First-principles data

crystal  system  method  remark  result
amorphous indium zinc oxide with an atomic In:Zn ratio of 1:5  O atom (neighbours Zn at 1.86 Å (which has 3 O), Zn at 1.95 Å (4 O), Zn at 2.14 Å (4 O), In at 2.17 Å (5 O); 2.46 Å from the defect) at an O vacancy (charge +2; the missing O was bonded to 1 In and 3 Zn; nearest metals Zn at 2.0 Å, Zn at 2.2 Å, Zn at 2.5 Å, In at 2.6 Å and In at 3.3 Å)  HSE06 on r2SCAN geometries  such values missed their lab check; a learned potential made the glass  nuclear quadrupole coupling constant C_Q of ¹⁷O 3.16 MHz; electric-field-gradient (EFG) asymmetry η 0.35
second intermediate in the aqueous cleavage of the Si-P bond of Si(OH)3-PH2 (a cluster model of phosphorus-doped silicon) by water  3 further explicit waters, in pure water, associative path; at this point: with the bond broken and a new group on the center  B3LYP-D4/C-PCM  -  Si-P bond distance (bond to the leaving group) 3.915 angstrom
polar orthorhombic HfO₂ with Sn substituting for 6.25% of the cations  (001) layer under equibiaxial strain of -2%, one Hf₃₀Sn₂O₆₄ special quasi-random cell, domain-wall-free polarization reversal through the tetragonal phase  HSE06 on r2SCAN+rVV10 geometries  not checked against measurements  polarization reversal barrier 79.3 meV per formula unit
bilayer of GaSe-type Ga2SSe (S-Ga-Ga-Se from the bottom) on ZrS2 midway between AbC AbbA and AbC BccB stacking  bottom-up stacking notation, uppercase anions, strained into a commensurate 1×1 cell  rev-vdW-DF2  not checked against measurements  electrostatic potential offset between vacuum plateaus (top minus bottom) 310.0 mV
hydroxylated wurtzite ZnO(0001) with 5.6 bridging OH/nm²  reaction OH* + H2S → SH* + H2O (surface group's replacement), lateral cell area of 1.08 nm²  r2SCAN+rVV10  not checked against measurements; a barrierless path may exist; a higher saddle may lie on the way; the polar slab has an unscreened field; the product isn't quite the equation's; the saddle covers only a later part of the step; the saddle covers only part of the step  reverse activation barrier measured from the adsorbed final state 0.37 eV
reaction Ru(Me-amd)2(CO)* → Ru(Me-amd)2* + CO* on Al/Ru-terminated RuAl(110)  Me-amd: N,N'-dimethylacetamidinate  harmonic transition-state theory on RPBE//rev-vdW-DF2  the saddle has no imaginary mode on a rigid slab; the barrier may be too low, as DFT didn't follow the whole path  log10 k_fwd (s⁻¹) at 200 °C 13.0; log10 k_fwd (s⁻¹) at 300 °C 13.1; log10 k_fwd (s⁻¹) at 400 °C 13.1; log10 of the site-normalized backward rate constant in s⁻¹ at unit coverages, 300 °C 1.6
α-AlF₃(011̄2) plus one AlF₃ unit  ligand transfer F* + Hhfac → hfac* + HF, which hands hfac to the added Al atom (originally bonded to 5 F), A = 1.92 nm² per surface cell  rev-vdW-DF2//r2SCAN+rVV10  not checked against measurements  pre-reaction adsorption energy, negative for a bound state -1.50 eV; energy of the adsorbed products relative to the separated reactants, before desorption 0.52 eV; reaction energy with the surface in its lowest-energy configuration found, separated reactants to separated products -0.42 eV
amorphous In-Ga-Zn-O (In:Ga:Zn = 4:1:1)  48 In atoms, defect-free, melt-quenched sample 6  r²SCAN  not checked against measurements; a learned potential made the glass  mean initial-state ΔE_B(In 1s) for the 18 sites with In–O coordination number 5 (zero at the mean of all In sites) 0.15 eV; mean initial-state ΔE_B(In 1s) for the 27 sites with In–O coordination number 6 (zero at the mean of all In sites) -0.12 eV
shorted thin-film capacitor of wurtzite-structured Zn₀.₆₇Mg₀.₃₃O(0001) with Ta-terminated TaC(111) as top and bottom electrodes  film thickness 8 cation layers, ordered zigzag chains of the minor cation, B1-TaC constrained to the film's in-plane lattice, one domain  LDA on r2SCAN+rVV10 geometries  not checked against measurements; an interface reacted; a band edge is near the Fermi level in r2SCAN+rVV10, so carriers may spill into the film  out-of-plane electric field in the film (negative when opposite to the polarization) -1.2 MV/cm
amorphous In-Ga-Zn-O (In:Ga:Zn = 2:3:1)  Ga atom (bonded to 4 O at 1.84 to 1.92 Å) (the higher in coupling of 2 such), defect-free, melt-quenched sample 6  HSE06 on r2SCAN geometries  such values missed their lab check; a learned potential made the glass  ⁷¹Ga QCC (C_Q) 22.8 MHz
HBr(ads) on clean Ni(100)  coverage 1.04 per nm², reacted: split into Br (on Ni) and H (on Ni), 1 Br-H bond opened  rev-vdW-DF2  the same calculation in r2SCAN+rVV10 missed its lab check; other products may be lower  reaction energy for chemisorption from the gas, with reaction at the surface (negative = exothermic) -2.48 eV
single interstitial Pt atom in a-HfO₂  in charge state 0, mean value across supercells  r²SCAN  a learned potential made the glass  Bader charge on the platinum (Pt) atom before migration -0.07 e; total magnetization at the starting point of the migration path 0.0 μ_B; NN distance of Pt (initial state, IS, of the migration path) 2.02 angstrom; E_strain of the glass (initial state of migration) 1.23 eV